Simulation summary

FeC₆N₆H₈O₂ (No. 12)
functional: PBEsol+DMFT
largest lasting moment of a d shell in the paramagnet: 3.809 μB
largest instantaneous moment of a d shell: 3.841 μB

MnCoPtNi₆ (No. 8)
functional: BEEF-vdW
net moment: 1.01 μB/atom

Ta3NbB4 (Pm-3m)
functional: WC
density of states within about 0.4 eV of the Fermi level: 0.210 states/eV per atom

Ti4MnIr (P4/mmm), (110) surface, 8.5 Å film
functional: DFT (PBEsol)
surface energy: 2.16 J/m2

SiP, arsenic substitutional on silicon (AsSi) in a sheet, 1 of 32 replaced
functional: vdW-DF3-opt1
work function: 4.68 eV

perovskite ZnGeO₃ (No. 62), (100) surface plane, 7.6 Å thick film
functional: MS-B86bl
remark: doubtful: it includes the strain energy of another functional's geometry
surface energy: 0.77 J/m2

In₂NbVO₈ (No. 82)
functional: DFT (r2SCAN)
remark: doubtful: the cell and its end members may not have kept one structure
energy of mixing from InVO4 and InNbO4 in the I41/a structure: -2.011 meV/atom

CaSnO₃, (110)-oriented film, slab thickness of about 12 Å, indexed in the ordered cell, Ca atoms nearest the surface replaced with Ba
functional: DFT (r2SCAN)
remark: doubtful: the cells may differ in a second way, such as a distortion that only some of them made, so their differences needn't come from the stated change
electron affinity: 1.86 eV

SrPd2SnAs (Cmme), Pb substituting for As, 1 in 6
functional: r2SCAN+rVV10
density of states within about 0.4 eV of the Fermi level: 0.460 states/eV per atom

Li₂HgSiSe₄ (No. 31)
functional: PET-MAD-S 1.6 (machine-learned potential)
volume: 24.2 Å³/atom

Ir₅Co₄ (No. 139), (100) surface plane, 7.8 Å thick film
functional: SOGGA
remark: not the ground state; doubtful: it includes the strain energy of another functional's geometry
surface energy: 3.30 J/m2

Ni₅O₈ (No. 12), (100) surface plane, 9.0 Å thick film
functional: PBEsol+DMFT
remark: not the ground state
largest lasting moment of a d shell in the paramagnet: 1.836 μB
largest instantaneous moment of a d shell: 1.919 μB